DFT results

MnNi2 (Cmcm, #63); PBEsol (remark: not the ground state); density: 9.134 g/cm³; mean distance to the nearest neighbour: 2.435 Å; lattice constant a: 2.435 Å; lattice constant b: 12.82 Å; lattice constant c: 4.015 Å; mean distance from the Ni site to its 12 nearest neighbours: 2.454 Å
CrFe3Te4 (P-43m); OFR2 (remark: doubtful); net moment: 0.82 μB/atom
Hf5MoIr4 (P4/mmm, #123); r2SCAN; energy of formation: -0.83 eV/atom
Hf3V2C3N2 (I4/mmm, #139); r2SCAN; volume: 10.9 Å³/atom
SnSi4 (I-4m2, #119), biaxial ε∥ = -1%, (001) plane; PET-MAD-S 1.6 (machine-learned potential); energy relative to the unstrained cell: 1.828 meV/atom; mean in-plane stress, positive in tension: -1.283 GPa
BaNiGe2 (Cmcm, #63), fixed BaNiSn2 cell; PBEsol; bulk modulus: 23 GPa
Ba2MgF6 (I4/mmm); HSE06; volume: 15.0 Å³/atom
Ag4Hg2Si2SeSTe6 (P1, #1); PBE0 (remark: doubtful); calculated smallest direct gap: 1.229 eV
Ca2LaNbO6 (P21/c); M05-2X; calculated band gap: 8.20 eV
Sn2GeSi (R-3m, #166), biaxial ε∥ = +2.4%, (11-20) plane; PET-OMat-S (machine-learned potential); energy relative to the unstrained cell: 9.629 meV/atom; mean in-plane stress, positive in tension: 2.171 GPa
BaLaZnNbO6 (P1); MACE-MPA-0 (machine-learned potential); shear modulus (Hill average): 44.45 GPa; Young's modulus (Hill average): 118.4 GPa; Poisson's ratio (Hill average): 0.332; longitudinal speed of sound in a polycrystal: 5.266 km/s; transverse speed of sound in a polycrystal: 2.640 km/s; elastic Debye temperature: 367.4 K
Bi4STe5 (Cm, #8); GFN1-xTB (tight binding); bulk modulus: 60 GPa
zirconium disulphide (Fd-3m, #227); GW (G₀W₀@HSE06); calculated smallest direct gap: 1.668 eV
GaVO4 (Pnc2); PBEsol (remark: without LO-TO splitting); top optical phonon: 863 cm-1
GaAl2PAs2 (Imm2, #44); r2SCAN; volume: 22.0 Å³/atom
Ca2BiTaO6 (Fm-3m); r2SCAN; hole mass (harmonic mean over directions): 0.344 m_e; energy relative to the Amm2 structure: 136.8 meV/atom